DFT results

Mg<sub>6</sub>O<sub>7</sub>Zn [R-3m, #166], -1.6% [0001] uniaxial strain by PET-OMAD-S+D3(BJ) (machine-learned potential) => energy relative to the unstrained cell 2.459 meV/atom, uniaxial stress, positive in tension -5.293 GPa
Co<sub>5</sub>Fe<sub>6</sub>Ni [Pmmm, #47], +0.8% [010] uniaxial strain by EAM (force field) => energy relative to the unstrained cell 0.145 meV/atom, uniaxial stress, positive in tension 0.520 GPa
Ge<sub>2</sub>Si [P3m1, #156], +1.5% [11-20] uniaxial strain, lateral dimensions fixed by PET-MAD-S 1.6 (machine-learned potential) => energy relative to the unstrained cell 1.906 meV/atom, uniaxial stress, positive in tension 1.903 GPa
ordered In<sub>0.4</sub>Ga<sub>0.4</sub>Al<sub>0.2</sub>N [R3m, #160], +3% [11-20] uniaxial strain by DFT (LDA) => energy relative to the unstrained cell 8.423 meV/atom, uniaxial stress, positive in tension 8.714 GPa
ordered Hf<sub>0.25</sub>Zr<sub>0.25</sub>Ti<sub>0.5</sub>Si<sub>2</sub> [Cm, #8], +2.4% isotropic strain within the (001) plane by PET-OMAD-S (machine-learned potential) => energy relative to the unstrained cell 14.87 meV/atom, mean in-plane stress, positive in tension 6.422 GPa
Cu<sub>7</sub>InO<sub>4</sub> [C2/m, #12], -2% isotropic strain within the (100) plane by MACE-MPA-0 (machine-learned potential) => energy relative to the unstrained cell 1.304 meV/atom, mean in-plane stress, positive in tension -0.626 GPa
KLaTi2O6 [Amm2], +1.2% shear strain between [001] and [100] by DFT-PBE => energy relative to the unstrained cell 0.460 meV/atom, shear stress 1.029 GPa
NbSi<sub>4</sub>TiV<sub>2</sub> [Pmmm, #47], +1% isotropic strain within the (010) plane by PET-OMat-S (machine-learned potential) => energy relative to the unstrained cell 2.595 meV/atom, mean in-plane stress, positive in tension 2.847 GPa
zinc sulfide (ZnS) [P6<sub>3</sub>mc, #186], +2% equibiaxial strain in (0001), other strain components zero by PET-OMat-S (machine-learned potential) => energy relative to the unstrained cell 8.245 meV/atom, mean in-plane stress, positive in tension 3.116 GPa
AlAs<sub>2</sub>In<sub>5</sub>P<sub>4</sub> [Cm, #8], +3% isotropic strain within the (001) plane by PET-MAD-S 1.6 (machine-learned potential) => energy relative to the unstrained cell 18.56 meV/atom, mean in-plane stress, positive in tension 3.737 GPa
Mn<sub>2</sub>Te<sub>3</sub>Zn [P-3m1, #164], -1% [0001] uniaxial strain by MACE-MPA-0 (machine-learned potential) => energy relative to the unstrained cell 0.417 meV/atom, uniaxial stress, positive in tension -0.551 GPa
WMoS4, sheet, -2% biaxial strain in its plane by GFN1-xTB (tight binding) => energy relative to the unstrained cell 9.597 meV/atom, mean in-plane stress, positive in tension -2.648 N/m
ilmenite cadmium titanate [R-3, #148], -2% isotropic strain within the (0001) plane by MACE-MPA-0 (machine-learned potential) => energy relative to the unstrained cell 9.618 meV/atom, mean in-plane stress, positive in tension -6.376 GPa
Li<sub>2</sub>NbO<sub>7</sub>SrTa [I4mm, #107], -1% [001] uniaxial strain by MACE-MPA-0 (machine-learned potential) => energy relative to the unstrained cell 0.324 meV/atom, uniaxial stress, positive in tension -0.834 GPa
Ga5AlN6 [Cm], +3% biaxial strain in the (100) plane by GFN1-xTB (tight binding) => energy relative to the unstrained cell 13.59 meV/atom, mean in-plane stress, positive in tension 5.412 GPa
In2GaAlN4 [Cm], +2% uniaxial strain along [100], other dimensions held by PET-OMat-S (machine-learned potential) => energy relative to the unstrained cell 4.074 meV/atom, uniaxial stress, positive in tension 4.759 GPa
Hf<sub>2</sub>O<sub>8</sub>SnZr [P1, #1], +1.6% [001] uniaxial strain by vdW-DF-C09 => energy relative to the unstrained cell 2.115 meV/atom, uniaxial stress, positive in tension 3.503 GPa
cubic strontium titanate, +1.6% [110] uniaxial strain, lateral dimensions fixed by DFT (LDA) => energy relative to the unstrained cell 3.332 meV/atom, uniaxial stress, positive in tension 5.778 GPa
AuAgZn2 [Fm-3m], +0.8% biaxial strain in the (001) plane by DFT-PBE (remark: doubtful) => energy relative to the unstrained cell -0.422 meV/atom
HfWTi2Si4 [Pm], +1% biaxial strain in the (010) plane by SevenNet-l3i5 (machine-learned potential) => energy relative to the unstrained cell 1.790 meV/atom, mean in-plane stress, positive in tension 1.843 GPa
rutile TiO2 [P42/mnm], -2% biaxial strain in the (001) plane by Buckingham (force field) => energy relative to the unstrained cell 12.00 meV/atom, mean in-plane stress, positive in tension -9.776 GPa
GeN<sub>4</sub>Si<sub>2</sub> [Pm, #6], +1% isotropic strain within the (001) plane by DFT-PBE (remark: doubtful) => energy relative to the unstrained cell 2.761 meV/atom
YLuAl2O6 [P-3m1], +1% biaxial strain in the (0001) plane by DFT-PBE => energy relative to the unstrained cell 1.576 meV/atom, mean in-plane stress, positive in tension 2.239 GPa
SbScSeTe<sub>2</sub> [R3m, #160], -3% equibiaxial strain in (0001), other strain components zero by DFT (LDA) => energy relative to the unstrained cell 19.65 meV/atom, mean in-plane stress, positive in tension -4.039 GPa